DFT results

Calculations on a free-standing 0.2 nm thick (112) film of Pt2Si (I4/mmm) (1 atomic layer, 300 K, current along [11-1]) with PBEsol on rescaled r²SCAN geometries (remark: not checked against measurements) yield a width-normalized ballistic conductance of 2.74 G₀/nm, a ballistic conductance per unit cross-sectional area of 1.05 ×10¹⁵ S/m², an area-normalized ballistic conductance relative to bulk of 1.29 and a relative conductivity σ/σ_bulk (constant-τ approximation, same τ for both) of 1.23.
With PBEsol on HSE06 geometries, we obtain for the Au interstitial (Au_i) in alpha-Al2O3 (R-3c) (charge 0, spin 1/2, about C1 symmetry, nucleus: Al with 5 O at 1.79 to 1.95 Å, 2.28 Å from the atom with the most spin) (remark: this charge is never the stable one; the isotropic part lacks core polarization) a ²⁷Al Fermi contact coupling A_iso of 126 MHz and a ²⁷Al dipolar hyperfine coupling b (A∥ = a_iso + 2b) of 7.16 MHz.
With r²SCAN on r²SCAN+rVV10 geometries, we obtain for a Cl atom (bonded to Ta; accepting 2 H bonds from O; one of 5 alike) of intact adsorbed TaCl5 on (0001)-oriented β-Si3N4 with surface concentrations of 6.0 × 10¹⁴ OH/cm² and 6.0 × 10¹⁴ NH/cm² (coverage 0.67 per nm²) (remark: the surface is metastable, as it has a lower form; a bond of the surface opens) a net Bader charge of the chlorine atom in the ground state of -0.65 e, a Cl Bader charge (core-hole state, incl. hole charge) of 0.04 e, a number of electrons gained by the adsorbate on core-hole formation from Bader analysis, which overestimates the charge transfer of 0.15 and a range of initial-state Cl 2p3/2 core-level shifts among like atoms (max − min) of 0.40 eV.
Calculations on an intermediate of the gas-phase reaction Ru(C2H5)Cp(CO)2 + Si(OH)3(Si(OH)3) → Ru(Si(OH)3)(C2H5)(CO)2 + Si(OH)3(cyclo[CHCHCHCHCH]) (singlet, whose only reacting bonds are the old Ru-C and the new Ru-Si; second reactant: a molecular model of an oxygen vacancy, which is an Si-Si bond; surface modeled: silica) with ωB97X-D3(BJ) yield a relative entropy at 298 K and 1 bar (vs. separated reactants) of -218.5 J/(mol K), a d(Ru–Si) of the additional bond between the reactants of 2.35 Å, an order of the additional ruthenium-silicon bond between the two reacting species from Mayer analysis of 0.86, a d(C–Si) of the additional bond between the reactants of 2.54 Å, an order of the additional carbon-silicon bond between the two reacting species from Mayer analysis of 0.18 and a q_Hirshfeld (first reactant fragment) of 0.21 e.
Calculations on W on Si's site at the 90° Shockley partial in Si (Fd-3m) (Burgers vector 1/6⟨112⟩, line along ⟨110⟩, glide plane (111), core structure: glide set, with the single-period reconstruction, one defect per 15.4 Å of line) with DFT-r2SCAN (remark: this method missed its lab check; the clean core has a lower form, which was corrected for) yield a dislocation binding energy for a Fermi level 0.08 eV above the valence band maximum, positive if attractive of 1.22 eV and a dislocation binding energy for a Fermi level 0.59 eV above the valence band maximum, positive if attractive of 1.37 eV.
Calculations on As at the Σ17 (530)[001] symmetric tilt grain boundary in bcc Mo (one solute atom per 0.87 nm²) with DFT-r2SCAN (remark: not checked against measurements) yield an energy change on moving the solute from a substitutional site in bulk Mo to the free-surface site where cleavage leaves it of -2.93 eV.
With r²SCAN on HSE06 geometries, we obtain for a complex of a Nb atom occupying a Hf lattice site and an Al atom occupying a Hf lattice site (Nb_Hf–Al_Hf) in monoclinic HfO2 (charge +1, spin 1/2, about C1 symmetry, nucleus: O with 1 Al at 1.84 Å and 2 Hf at 2.04 to 2.14 Å, 2.65 Å from the atom with the most spin) (remark: a lower, rearranged state exists) a ¹⁷O quadrupolar coupling constant CQ of -0.99 MHz and a Voronoi spin population of the atom of 0.067 electrons.
With r²SCAN on HSE06 geometries, we obtain for Li on Zn's site next to Mg on Zn's site in InGaZnO4 (P2/m) (Ga and Zn ordered in rows, charge 0, spin 1/2, about C1 symmetry, nucleus: In with 6 O at 2.14 to 2.26 Å, 3.11 Å from the atom with the most spin) a CQ(¹¹⁵In) of 200 MHz and a Voronoi spin population of the atom of -0.003 electrons.
With r²SCAN molecular dynamics, we obtain for the recoil ejection of Al from the surface of Br-modified Al(110) (6.7 Br nm⁻² added to the bare surface) (kick along the outward normal to the Al atom, which has 7 Al-Al and 2 Al-Br bonds to the surface and lies 2.24 Å below the highest atom, 0.90 nm² cell at 0 K, one trajectory after a recoil of 9.541 eV, the departing fragment being the kicked atoms with any ligands that hung on them, less any that have broken away) a sphere-integrated spin magnetization of the escaping fragment at 239.16 fs of 0.00 μ_B and a sphere-integrated spin magnetization of the escaping fragment at 256.16 fs of 0.12 μ_B.
Calculations on a C atom occupying an O lattice site (C_O) in corundum-type Ga2O3 (with the pure elements as reservoirs) with rev-vdW-DF2 with HSE06 band edges (remark: an unsure finite-size correction; not checked against measurements) yield an E_form (EF at midgap) of 6.35 eV and a defect charge state q (EF at midgap) of 4 e.
With RPBE on rescaled PBEsol geometries, we obtain for a free-standing 1 nm diameter [100] nanowire of Co (Fm-3m) (26 atoms per repeat) (remark: a lower magnetic state may have been missed) a N(EF) of 1.10 states/(eV atom).
With HSE06 at r²SCAN's lattice, we obtain for a complex of a Ta atom occupying a Zr lattice site and a N atom occupying an O lattice site (Ta_Zr–N_O) in monoclinic O2Zr (P2_1/c) (charge -1, at a 4-fold site of O, C1 symmetry, atom: the defect's N, with 1 Ta, 3 Zr and 1 O as neighbours) an Einstein wavenumber ν̃_E in the stiffest direction with the remaining atoms held fixed of 646 cm-1.
With r²SCAN with semicore states, we obtain for an O atom (bonded to 3 In and 1 Zn at 2.01 to 2.26 Å) in In-Ga-Zn oxide (amorphous, 2:1:3 metal atomic ratio) (defect-free, quenched sample 3) (remark: such values missed their lab check; a learned potential made the glass) a NQCC C_Q for ¹⁷O of 2.18 MHz.
With r²SCAN+rVV10, we obtain for the reaction O-H* + Si(NMe2)4 → O-Si(NMe2)3* + HNMe2 (first ligand exchange) on α-cristobalite SiO2(101) surface with 4.9 single silanol groups/nm² (1.63 nm² cell) (remark: this method missed its lab check on barriers) a barrier height ΔE‡ referenced to the adsorbed reactant state of 0.82 eV, an ETS relative to the separated reactants of -0.19 eV, a backward activation energy from the adsorbed product complex of 1.44 eV and an effective activation barrier E_eff (maximum height of any state above any preceding state, desorption included) of 0.82 eV.
With RPBE//rev-vdW-DF2, we obtain for the reaction CHC(O)CHCC* → CCCHC(C)O* + H* on Rh(100) a forward activation barrier from the adsorbed reactant of 0.53 eV.
With harmonic transition-state theory on optB88-vdW//rev-vdW-DF2, we obtain for the reaction SiI3N(C(CH3)(NCH3))(CH3)* → Me-amd* + SiI3* on Co/Si-terminated CoSi2(110) (Me-amd: N,N'-dimethylacetamidinate) (remark: the same calculation in rev-vdW-DF2 missed its lab check on barriers; the saddle is mainly another motion than the bond's breaking; further bonds break past the saddle) a log10 of the backward rate constant in site⁻¹ s⁻¹ at 300 °C and unit coverages of -8.6 and a common logarithm of the reaction probability per molecule striking the surface from the gas at 300 °C of -1.4.
With DFT-PBEsol, we obtain for the band of the antisymmetric C-H stretch of CH3 bonded to Ir (2 modes per cell) at the reacting site after the step GaMe3 → GaMe2* + Me* on bare Ir(111) surface (1.0 nm² cell) (remark: the product may have lower forms) a bond length averaged over the stretching bonds of 1.103 Å.
With DFT-HSE06, we obtain for the Mn interstitial (Mn_i) in c-AsB (in the lowest form on its migration path) (remark: not checked against measurements) a V_rel (q = +1, EF = VBM) of 13.6 Å^3 and a relaxation volume ΔV_rel of the +1 charge state, Fermi energy at the conduction band edge of 12.6 Å^3.
With DFT-r2SCAN, we obtain for a complex of interstitial N and a Sn atom occupying a Ga lattice site (N_i–Sn_Ga) in hexagonal GaN (in its lowest form at each charge) (remark: the pair may not be bound; not checked against measurements) an E(2+/+) - E_VBM of 0.81 eV, a pressure coefficient of ε(+2/+1) − EV of -10 meV/GPa and a pressure coefficient of the (+2/+1) transition level relative to the conduction band, as depth below the CBM of 45 meV/GPa.
With harmonic transition-state theory on optB88-vdW//rev-vdW-DF2, we obtain for the surface reaction CHCCHCC_ads → CHCCCC_ads + H_ads on RuAl(110), Al/Ru termination (remark: the same calculation in rev-vdW-DF2 missed its lab check on barriers) a log10 of the forward rate constant in s⁻¹ at 200 °C of -1.1, a log10 of the forward rate constant in s⁻¹ at 300 °C of 1.5, a log10 of the forward rate constant in s⁻¹ at 400 °C of 3.3 and a log10 of the backward rate constant in site⁻¹ s⁻¹ at 300 °C and unit coverages of 6.3.
With r²SCAN+rVV10, we obtain for the reaction P=O + H2 → P(H)-OH of one molecule with one P=O bond in borophosphosilicate glass (Si28B6P4O75, B:P:Si = 3:2:14) (at one 1.45 Å bond picked for a low product, with the attacked P bonded to 4 O, and the double bond's O to 1 P) (remark: this method missed its lab check on reaction energies; the glass is a bond-switching model) a ΔG_rxn (25 °C, each gas at 1 bar) of 0.92 eV, a ΔG_rxn (400 °C, each gas at 1 bar) of 1.42 eV and a ΔG_rxn (900 °C, each gas at 1 bar) of 2.10 eV.
With DD-PBE0 on HSE06 geometries, we obtain for Pt on Ga's site in zinc-blende GaAs (F-43m) (charge 0, spin 3/2, about Td symmetry, nucleus: As with 1 Pt at 2.44 Å and 3 Ga at 2.45 to 2.46 Å, 2.44 Å from the atom with the most spin, mean of 4 alike) (remark: the ground state is unsure) a ⁷⁵As NQCC of 18.0 MHz and a Voronoi spin population of the atom of 0.240 electrons.
Calculations on substitutional Si at the B site with an adjacent H adatom in a freestanding h-BN monolayer with rev-vdW-DF2 (remark: the conduction band edge is a weakly bound state; such values missed their lab check) yield an E_CBM - E(+/0) of 6.21 eV.
With r²SCAN on PBEsol geometries, we obtain for amorphous-phase VSi2 (melt-quenched, begun with parallel moments) (remark: some moments ended antiparallel, which may not be the lowest order; not fully relaxed; this functional tends to overestimate metals' moments; a learned potential made the glass) an average absolute atomic magnetic moment of 0.06 μ_B and a maximum atomic magnetic moment magnitude of 0.98 μ_B.
With DFT-r2SCAN, we obtain for brittle cleavage along a (10-10) sheet of Cu solutes occupying Ta lattice sites in NTa (P-6m2) (WC-type structure, 2.95 Cu per nm² or 1 per 4 primitive cells of the plane, neutral cell, cut between atomic planes 1.70 Å apart, with N outermost on one side and Ta on the other) (remark: r2SCAN probably overstates the clean faces' magnetism) a cohesive stress at a rigid separation of 0.25 Å of 36.7 GPa, a cohesive stress at a rigid separation of 0.45 Å of 43.8 GPa, a cohesive stress at a rigid separation of 0.65 Å of 41.8 GPa, a cohesive stress at a rigid separation of 0.9 Å of 34.0 GPa, a cohesive stress at a rigid separation of 1.4 Å of 10.5 GPa and a cohesive stress at a rigid separation of 2.2 Å of 2.80 GPa.
With r²SCAN+rVV10, we obtain for a slab model of the orthorhombic Pca21 Hf0.5Zr0.5O2 (010) surface (free-standing, 6 cation layers) (polar axis c, Hf and Zr in alternate planes, with 2 HF taken up on each face per 27 Å² cell) (remark: not checked against measurements; the bare film is only metastable) an average adsorption energy E_ads per HF molecule, referenced to the clean slab (negative if favourable) of -2.540 eV.
With TASK on r²SCAN geometries, we obtain for BP:Be (F-43m, N_Be = 6.7×10²⁰ cm⁻³, 1.56% of B sites) (periodic array of neutral dopants, at the undoped r2SCAN lattice, no spin-orbit coupling) (remark: not checked against measurements) a VBM position above EF of 0.252 eV and a conduction band minimum relative to the Fermi level of 1.670 eV.
With r²SCAN+rVV10 on rescaled rev-vdW-DF2 geometries, we obtain for one tungsten atom incorporated substitutionally on the silicon sublattice of TiSi2 (C54 phase) 2.8 Å below the Si/Ti-terminated (131) surface (axes a < b < c) (remark: the same calculation in rev-vdW-DF2 missed its lab check on pure metals) a formation energy of substitutional W on the Si site (referenced to the elemental solids) of 1.63 eV and a segregation energy relative to the equivalent site 4.6 Å below the surface (negative if this site is favored) of -0.47 eV.
Calculations on Pca2₁ HfO2 with Mg on 6.25% and W on 6.25% of the cation sites (stress-free, one quasi-random Hf28Mg2W2O64 cell, uniform polarization reversal with the polar and spacer layers swapping roles) with DFT-PBEsol (remark: the same calculation in r2SCAN+rVV10 missed its lab check; real films switch at far lower fields) yield an Ec,int from the path's maximum slope, forward direction of 15.5 MV/cm and a theoretical intrinsic coercivity from the steepest slope of the polarization-reversal path, backward of 13.5 MV/cm.
With PBEsol on HSE06 geometries, we obtain for a complex of a single vacancy and a substitutional C impurity (V_Ge–C_Ge) in α-Ge (at the measured lattice, charge -2, spin 1, about Cs symmetry, nucleus: Ge with 3 Ge at 2.49 to 2.52 Å, 4.19 Å from the atom with the most spin, mean of 2 alike) a Voronoi spin population of the atom of 0.134 electrons.
Calculations on a La atom occupying a Ca lattice site (La_Ca) in CaF2 (Fm-3m) (net spin 0 μB at charge -1 and 1 μB at charge -2) with DFT-r2SCAN (remark: one charge would lose its carrier to a band; such values missed their lab check) yield a PL FWHM (0 K, hole capture, initial charge -2) of 0.54 eV.
Calculations on P substituting for Ni at the coincidence interface of Pnma NiSi(010) with Ta-terminated WC-type TaN(0001) (one solute atom per 1.42 nm², matched at 5:19 surface cells, rotated by 7.4°, TaN strained by 3.5% and -3%) with RPBE (remark: the same calculation in r2SCAN missed its lab check; an idealized interface, with no sites tried inside the TaN; the conductor would break within itself first) yield a free-surface minus interface segregation energy per solute atom (Rice-Wang, negative = embrittling), with the solute on the NiSi fracture surface of -1.37 eV.